HSE06 ΔSCF on r2SCAN geometries predicts that the Sn-Se pair (Sn_Si–Se_Si) in diamond cubic Si (charge +2, atom: Si with 3 Si at 2.34 to 2.36 Å and 1 Se at 2.48 Å, 2.5 Å from the defect) (remark: such values missed their lab check; one k-point can split like atoms by about 0.3 eV; the frozen core may make Si's shifts 10 to 20% too large) has a core-level Si 2p binding-energy shift (relative to the perfect crystal) of 1.52 eV.

r2SCAN predicts that tetragonal Mg2Rh in #139 (remark: not checked against measurements) has a product ρλ of resistivity and mean free path (constant mean free path, along a) of 14.9 ×10⁻¹⁶ Ω m², a product ρλ of resistivity and mean free path (constant mean free path, along c) of 10.7 ×10⁻¹⁶ Ω m² and a product ρλ of resistivity and mean free path (constant mean free path, averaged over directions) of 13.2 ×10⁻¹⁶ Ω m².

HSE06 on r2SCAN geometries predicts that an O atom (bonded to 1 In, 1 Ga and 2 Zn at 1.88 to 2.29 Å) in amorphous InGaZnO4 of low density (5.24 g/cm³) (defect-free, quenched sample 1) (remark: such values missed their lab check; a learned potential made the glass) has a quadrupole coupling C_Q of ¹⁷O of 2.04 MHz.

a collision-limit estimate on ωB97M-V//PBE0-D3(BJ) gives the gas-phase reaction [InCl2(NH2)]2 → 2 InCl2(NH2) (remark: not checked against measurements) a log10 of an upper bound on the high-pressure rate constant in s⁻¹ (200 °C) of -5.5, a log10 of an upper bound on the high-pressure rate constant in s⁻¹ (300 °C) of -0.8 and a log10 of an upper bound on the high-pressure rate constant in s⁻¹ (400 °C) of 2.5.